Calculated properties

TeO$_2$ (C2/c, No. 15) | mBEEF | hole eff. mass (directional harmonic avg.) 1.133 m0